{"compound": "amorphous InGaZnO4", "system": "Zn atom (bonded to 4 O; 2.98 Å from the defect) at interstitial H (charge -1; as a hydroxyl; nearest metals Ga at 2.5 Å, Ga at 2.5 Å, Zn at 2.6 Å, Zn at 3.0 Å and In at 3.3 Å)", "method": "LAK on r2SCAN geometries", "remark": "such values missed their lab check; a learned potential made the glass; it may ionize in a larger cell; metals trap two of the electrons, and in HSE06 such forms are almost never as stable as charge +1; includes a lasting rearrangement of the glass", "⁶⁷Zn NMR quadrupolar coupling parameter C_Q [MHz]": 16.7}
{"compound": "amorphous indium gallium zinc oxide with an atomic ratio of In:Ga:Zn = 5:1:6", "system": "Zn atom (bonded to 4 O; 2.80 Å from the defect) at interstitial H (charge -1; as a hydroxyl; nearest metals Zn at 2.3 Å, Zn at 2.4 Å, Zn at 2.8 Å, Zn at 2.8 Å and In at 2.8 Å)", "method": "HSE06 on r2SCAN geometries", "remark": "such values missed their lab check; a learned potential made the glass; it may ionize in a larger cell; metals trap two of the electrons, and in HSE06 such forms are almost never as stable as charge +1; includes a lasting rearrangement of the glass", "⁶⁷Zn NMR quadrupolar coupling parameter C_Q [MHz]": 22.7}
{"compound": "indium zinc oxide (amorphous, 1 In per 3 Zn)", "system": "Zn atom (bonded to 4 O; to 3 O without the defect; 2.63 Å from the defect) at interstitial H (charge -1; as a hydroxyl; nearest metals Zn at 2.4 Å, Zn at 2.5 Å, Zn at 2.6 Å, Zn at 2.6 Å and Zn at 2.7 Å)", "method": "r2SCAN meta-GGA", "remark": "such values missed their lab check; a learned potential made the glass; it may ionize in a larger cell; metals trap two of the electrons, and in HSE06 such forms are almost never as stable as charge +1", "⁶⁷Zn NMR quadrupolar coupling parameter C_Q [MHz]": 26.2, "EFG asymmetry parameter η": 0.49}
{"compound": "amorphous In-Ga-Zn oxide (In:Ga:Zn = 1:1:4)", "system": "Zn atom (bonded to 4 O; 3.47 Å from the defect) at an O vacancy (charge 0; the missing O was bonded to 1 In, 1 Ga and 2 Zn; nearest metals Ga at 1.6 Å, Zn at 1.7 Å, In at 2.4 Å, Zn at 2.6 Å and Zn at 3.3 Å)", "method": "HSE06 on r2SCAN geometries", "remark": "such values missed their lab check; a learned potential made the glass", "⁶⁷Zn NMR quadrupolar coupling parameter C_Q [MHz]": 20.8}